Computed values

crystal & space group & case & theory & remark & ionization potential (IP) [eV] \\
\hline
Mg3WO6 & R-3 & (01-12) surface & r²SCAN+U & - & 6.22 \\
Mn3In2Cl8 & C2/m & (100) surface & r²SCAN & - & 5.63 \\
LiAsF$_{6}$·H$_{2}$O(1 2 1) surface & Imma, no. 74 & - & r²SCAN+rVV10 & - & 8.45 \\
Rb$_{4}$P$_{2}$Se$_{9}$(0 1 0) surface & C2/c, no. 15 & - & r²SCAN+rVV10 & - & 4.55 \\
KTbTe$_{4}$(0 0 1) surface & P4/nbm, no. 125 & - & r²SCAN & 4f levels left out & 1.60 \\
CdInPS(0 1 0) surface & Pmn2$_{1}$, no. 31 & - & r²SCAN & - & 5.46 \\
Mg$_{2}$Al$_{2}$Te$_{2}$Se$_{3}$(0001) surface & P$\bar{3}$m1, no. 164 & - & r²SCAN+rVV10 & - & 5.37 \\
Ti2SnO6 & P42/mnm & (110) surface & r²SCAN & - & 7.85 \\